Computed values

| crystal | symmetry | system | method | remark | result |
|---|---|---|---|---|---|
| wz-CdS (P6_3mc) with 1.39% Br substitution on the S sublattice, 2.8×10²⁰ cm⁻³ | - | periodically repeated neutral impurity, at the pure host's r2SCAN+rVV10 lattice constants, SOC not included | LAK on r²SCAN geometries | the same calculation in HSE06 missed its lab check | rise of the absorption edge (undoped host with as many electrons in rigid bands) 0.715 eV; optical effective mass (undoped host with as many electrons in rigid bands) 0.317 m_e; unscreened plasma energy (undoped host with as many electrons in rigid bands) 1.10 eV |
| MoO2Cl2* dissociation to MoOCl2* + O* on NH/Mo(321) with 12.6 NH species/nm² | - | supercell area of 1.11 nm² | RPBE//rev-vdW-DF2 | a bond is so stretched that an adsorbate may be little more than its pieces; it may split as it lands; the barrier may be far too high, as the path may not begin at the reactant's lowest pose; the layer rearranges into a higher form than its reference, and a lower one may exist; the barrier may be far too high, as the top wasn't joined to the reactant; no saddle, as the path falls straight to the products | energy of the proposed path's top above the adsorbed reactant 0.63 eV |
| freestanding (-111)-oriented monoclinic Hf0.5Zr0.5O2 (P21/c) thin film with a thickness of 6 cation layers | - | Hf and Zr in alternate planes, with 2 H2O taken up on each face, doped with 2 N for O and 1 O vacancy per 44 Å² cell, dopants in the outermost cation layer at the face with the higher vacuum level before doping | one-shot HSE06 on r²SCAN+rVV10 orbitals and geometries | not checked against measurements; sensitive to the arrangement of H; the k-mesh can miss a band edge | ionisation energy (face with the higher vacuum level before doping) 6.38 eV; ionisation energy (face with the lower vacuum level before doping) 7.18 eV; electron affinity (face with the higher vacuum level before doping) 0.98 eV; electron affinity (face with the lower vacuum level before doping) 1.79 eV; computed band gap (counting any surface states) 5.39 eV |
| tetragonal (P42/nmc) Hf0.5Zr0.5O2 with Ag on 6.25% of the cation sites and compensating vacancies on 4.69% of the O sites | - | stress-free, one quasi-random Hf15Zr15Ag2O61 cell | HSE06 | not checked against measurements; the tetragonal cell is distorted, and is tetragonal only on average | mean optical permittivity 4.49 |
| theta-Al2O3 | - | Br in an interstitial position (Br_i), at the energy minimum of the migration path | PBEsol | not checked against measurements | relaxation volume (charge +1, Fermi level at the valence band top) 18.5 Å³; relaxation volume (charge +1, Fermi level at the conduction band bottom) 25.7 Å³ |
| adlayer of cod on Al/Cu-terminated η2-CuAl(001) (axes b < c < a) | - | 1.23 nm² cell, cod: 1,5-cyclooctadiene | optB88-vdW//rev-vdW-DF2 | not checked against measurements; the surface itself rearranges | mean adsorption energy per adsorbate (negative if bound) (3.2 per nm²) -1.22 eV |
| amorphous Si3N4 surface terminated with 4.3 NH2 and 4.3 NH per nm² | - | etch step (*N)3SiF + HCl(g) → (*N)2SiClF + *NH (HCl breaking the Si-N back bond), cleavage of the 1.74 Å bond of the Si initially coordinated by F at 1.61 Å and N at 1.74, 1.74 and 1.75 Å, cell area 1.16 nm² | RPBE//r²SCAN+rVV10 | not checked against measurements; its edge-sharing tetrahedra may be unusually reactive; one patch of a glass that a learned potential made; one site of one small amorphous model; the surface is metastable, as it has a lower form | reaction energy (from the separated reactants to the product) 0.25 eV |
| InAl3P4 | P-43m | Ba on Al's site, an ordered alloy | HSE06 | not checked against measurements | zero phonon line (electron capture at charge 0) 1.48 eV; relaxation energy (electron capture at charge 0) 0.29 eV; mean phonon energy (electron capture at charge 0) 26 meV; classical barrier to nonradiative capture (electron capture at charge 0) 1.26 eV; emission peak if radiative (electron capture at charge 0) 1.20 eV; emission width at 300 K (electron capture at charge 0) 0.30 eV |
| CH3CC* → CH2CC* + H* on the Al-terminated NiAl(100) surface | - | - | optB88-vdW//rev-vdW-DF2 | the same calculation in rev-vdW-DF2 missed its lab check | activation barrier from the adsorbed reactant 1.22 eV |
| hydroxylated monoclinic HfO2(-111) slab carrying 2.3 bridging and 2.3 terminal OH groups per square nanometer | - | loss peak (mostly the O-H stretch of hydrogen-bonded OH bonded to two Hf; the lower in wavenumber of 2 such) in the infrared difference spectrum (after less before, reacting groups only, field normal to the surface, 20 cm-1 line width) of the step O-H* + O-MoO2Cl* → (O)2MoO2* + HCl (earlier: MoO2Cl2 binds at O-H and loses Cl as HCl), 1.3 nm² surface cell | r²SCAN+rVV10 | not checked against measurements; other bonds also changed, which the equation doesn't show; the product may have lower forms | infrared intensity lost (per cell, as that of one line of the same height) 22 km/mol |
| a-HfO2-coated WSe2 monolayer | - | Se atom (bonded to 3 W at 2.50 Å; 3.5 Å from the defect's centre; 1.4 Å into the monolayer WSe2 from the other interface) at a Se vacancy (charge -1; spin moment 1 μB; 1.6 Å into the monolayer WSe2 from the interface) in a stack | PBEsol ΔSCF on HSE06+D3(BJ) geometries | atoms' shifts narrowly missed their lab check; one small model of the interface; the mean of any spin-split line | core-level Se 3d binding-energy shift (relative to the same atom without the defect) -0.46 eV |
| sinoite (Si2N2O) | - | P–P defect pair (PSi–PSi), charge +1, spin 1/2, about C1 symmetry, nucleus: N with 1 P at 1.66 Å and 2 Si at 1.75 to 1.76 Å, 4.69 Å from the atom with the most spin | r²SCAN on HSE06 geometries | this charge is never the stable one | quadrupole coupling eQVzz/h of ¹⁴N -3.01 MHz; net spin on the atom (in its Voronoi cell) 0.024 electrons |
| 4H-SiC | - | Ag substitutional on Si (AgSi), polytype 4H, Si h-site, defect charge -1, spin 2S = 2, no carrier-phonon scattering, N_def = 1×10²⁰ cm⁻³ | r²SCAN + T-matrix and Boltzmann transport | this method missed its lab check on dopants that give free carriers; the defect's scattering is probably a little low; leaves out scattering by the defect's spin or reorientation; rough, as its electronic state depends on the k-points; the force constants are rough; sensitive to a small gap between the defect's levels | mean phonon-defect scattering rate from the force-constant change alone (2 THz) 2.8 ns⁻¹; mean phonon-defect scattering rate from the force-constant change alone (3 THz) 21 ns⁻¹; mean phonon-defect scattering rate from the force-constant change alone (4 THz) 130 ns⁻¹; mean phonon-defect scattering rate from the force-constant change alone (6 THz) 270 ns⁻¹; mean phonon-defect scattering rate from the force-constant change alone (8 THz) 200 ns⁻¹; mean phonon-defect scattering rate from the force-constant change alone (12 THz) 150 ns⁻¹ |
| α-cristobalite SiO2(101) with a single-silanol density of 4.9 nm⁻² | - | reaction Ta-O-H* + GaMe3 → Ta-O-GaMe2* + CH4 (next cycle's ligand exchange; following O-H* + TaCl5 → O-TaCl4* + HCl and then O-TaCl4* + H2O → O-TaCl3(OH)* + HCl and then O-TaCl3(OH)* + H2O → O-TaCl2(OH)2* + HCl and then O-TaCl2(OH)2* + H2O → O-TaCl(OH)3* + HCl and then O-TaCl(OH)3* + H2O → O-Ta(OH)4* + HCl; the grafted Ta is bonded to one O and one OH of the surface), cell area 1.63 nm² | HSE06-D3(BJ)//r²SCAN+rVV10 | - | computed gap of the thin slab with its surface states (before the step) 6.97 eV; highest occupied level of the slab (before the step, relative to vacuum) -8.42 eV; lowest unoccupied level of the slab (before the step, relative to vacuum) -1.46 eV |
| bare monoclinic ZrO2(-111) | - | C atom (bonded to 3 H and Al) of intact adsorbed AlMe2Cl, coverage 0.75 per nm² | PBEsol ΔSCF on r²SCAN+rVV10 geometries | not checked against measurements | core-level C 1s binding-energy shift (relative to C bonded to 3 H and Al in gaseous AlMe2Cl) -1.59 eV |
| non-crystalline In-Zn oxide of metal composition In:Zn = 1:2 | - | In atom (bonded to 6 O; 2.23 Å from the defect) at an O vacancy with two H 4.3 Å away (charge 0; as two H on metals; the missing O was bonded to 4 In; the metals nearest to the vacant site are In at 2.2 Å, In at 2.7 Å, In at 2.7 Å, In at 2.9 Å and Zn at 3.0 Å) | r2SCAN | not checked against measurements; a learned potential made the glass; includes a lasting rearrangement of the glass; with the core hole its sign may differ | initial-state In 1s binding-energy shift (relative to its element's mean in the defect-free film) -0.15 eV; initial-state In 1s binding-energy shift (relative to the same atom without the defect) -0.42 eV |
| ScAl | Pm-3m | In migration by the vacancy mechanism, starting from In on Sc's site and a vacancy of Sc, whose lowest pair has In moved to Al's site | RPBE on r²SCAN geometries | the same calculation in r2SCAN missed its lab check; the whole cell distorts, so it may depend on the cell's size; an upper bound | activation energy of diffusion at a fixed vacancy concentration 1.14 eV |
| polar orthorhombic (Pca21) HfO2 with Mg on 6.25% of the cation sites and Nb on 12.5% of the cation sites | - | stress-free, one quasi-random Hf26Nb4Mg2O64 cell, uniform polarization reversal with the polar and spacer layers swapping roles | HSE06 on r²SCAN+rVV10 geometries | - | computed band gap (at the transition state) 4.85 eV |
| amorphous In-Ga-Zn oxide (In:Ga:Zn = 2:3:1) | - | O atom (bonded to 2 Ga and 1 Zn at 1.80 to 1.96 Å), defect-free, quenched sample 7 | r²SCAN with semicore states | such values missed their lab check; a learned potential made the glass | quadrupole coupling C_Q of ¹⁷O 4.99 MHz |
| diffusion of the pair of substitutional Mg and a vacancy on Al sites in bulk CsCl-type IrAl | - | - | RPBE | not checked against measurements | migration barrier 2.56 eV |
| non-crystalline In-Ga oxide of metal composition In:Ga = 1:2 | - | O atom (neighbours Ga at 1.88 Å (which has 5 O), Ga at 2.01 Å (6 O), In at 2.17 Å (6 O), In at 2.34 Å (6 O); 2.69 Å from the defect) at an O vacancy (charge +2; the missing O was bonded to 1 In and 2 Ga; nearest metals Ga at 2.1 Å, In at 2.1 Å, Ga at 2.2 Å, Ga at 2.6 Å and Ga at 3.4 Å), smeared by 1 eV, energy axis anchored to the peak position measured for ZnO | r²SCAN with a full core hole | not checked against measurements; a learned potential made the glass | peak cross-section of the O K-edge absorption (1st of 3 peaks) 1.13 Mb; peak cross-section of the O K-edge absorption (2nd of 3 peaks) 0.63 Mb; peak cross-section of the O K-edge absorption (3rd of 3 peaks) 0.66 Mb |
| BN | F-43m, no. 216 | Fe substitutional on B (FeB), 300 K, defect conc. 1E20/cm3, q = -2, 3 unpaired e⁻, relaxation-time approx., excl. free-carrier scattering | HSE06 (partly with r²SCAN force constants) + T-matrix and Boltzmann transport | the same calculation in r2SCAN missed its lab check on dopants that give free carriers; the defect's scattering is probably a little low; leaves out scattering by the defect's spin or reorientation; from a small supercell, whose images affect the defect strongly | phonon frequency (below which 50% of the heat is carried) 9.1 THz; phonon mean free path (below which 50% of the heat is carried) 130 nm |
| interstitial Mo in amorphous Ge2As3Se5 | - | energetically preferred site of each cell, arithmetic mean over cells | r2SCAN | not checked against measurements; a learned potential made the glass; the guest binds to a flaw of the glass in some cells | transition level above valence band (+3/+1) 0.08 eV; transition level above valence band (+1/0) 0.13 eV |
| clean (0001) surface of cobalt | - | surface Co atom (bonded to 9 Co, and to N of the adsorbate; 0.2 Å above the adsorbate-free surface's top heavy atom) beside intact adsorbed NH3, surface concentration Γ = 1.19 nm⁻² | r²SCAN ΔSCF on r²SCAN+rVV10 geometries | about the mean of a spin-split line | core-level Co 2p3/2 binding-energy shift (relative to the substrate's own line) -0.08 eV; initial-state part of the Co 2p3/2 shift (relative to the substrate's own line) -0.16 eV; final-state (screening) part of the Co 2p3/2 shift (relative to the substrate's own line) 0.08 eV |